formula; case; method; remark; result
amorphous Al2O3 with 7.2 OH per nm²; "C atom (bonded to 3 H and N; one of 6 alike) of intact adsorbed ZrCp(NMe2)3, coverage 0.45 per nm²"; r²SCAN ΔSCF on r²SCAN+rVV10 geometries; "its lab check passed, but had no case like this; one small patch, and a learned potential made the glass; the surface is metastable, as it has a lower form; at best metastable, as a reacted form is lower; a bond of the surface opens"; core-level C 1s binding energy (from the vacuum level of the adsorbate-free surface, calibrated to one measured line) 290.83 eV
bare monoclinic HfO2(001); "C atom (in C3H9Si; bonded to 3 H and Si; one of 3 alike) of reacted SiMe3(NHSiMe3) (split into C3H10NSi (on Hf) and C3H9Si (on O)), coverage 0.95 per nm²"; HSE06 ΔSCF on r²SCAN+rVV10 geometries; "its lab check passed, but had no case like this; the surface is metastable, as it has a lower form; other products may be lower"; core-level C 1s binding energy (from the vacuum level of the adsorbate-free surface, calibrated to one measured line) 289.56 eV
bare Cu(111) surface; C atom (bonded to 3 H and Si) of intact adsorbed SiMe(OMe)3, coverage 1.14 per nm²; r²SCAN ΔSCF on r²SCAN+rVV10 geometries; "its lab check passed, but had no case like this; the hole is probably overscreened in this small cell"; core-level C 1s binding energy (from the Fermi level, calibrated to one measured line) 285.24 eV
β-Si3N4(0001) termination carrying 6.0 NH2 + 6.0 NH per nm²; "C atom (in C5H5Ni; bonded to H and 2 C; one of 3 alike) of the adsorbed product of the step N-H* + NiCp2 → N-Ni(C5H5)* + CpH, coverage 0.67 per nm²"; HSE06 ΔSCF on r²SCAN+rVV10 geometries; "its lab check passed, but had no case like this; the product may have lower forms"; core-level C 1s binding energy (from the vacuum level of the adsorbate-free surface, calibrated to one measured line) 287.20 eV